At the MACE-MPA-0 (machine-learned potential) level, orthorhombic Ni2GeSi (Pmm2) (remark: doubtful) shows a formation energy of -0.3 eV per atom.
According to PBEsol, tetragonal Ru2TaTi (P4/mmm) has a formation energy of -0.5 eV per atom.
At the PBEsol level, wurtzite magnesium selenide (P6_3mc) shows a formation energy of -1.2 eV per atom. When MgSe (NaCl type (B1), Fm-3m) is measured, the formation enthalpy is -272 kJ/mol, or -1.41 eV/atom (298 K).
At the LDA level, tetragonal NiLuBC (P4/nmm) shows a formation energy of -0.6 eV per atom.
According to r2SCAN, TiMoN (I41md) has a formation energy of -0.9 eV per atom.
According to PBEsol, trigonal In2CuAg (P3m1) has a formation energy of 0.1 eV per atom.
According to LDA, tetragonal TiRu2Ta3 (P4/mmm) (remark: doubtful: it includes the strain energy of another functional's geometry) has a formation energy of -0.3 eV per atom.
At the PBE level, SnPb2S2Se (I4/mmm) shows a formation energy of -0.5 eV per atom.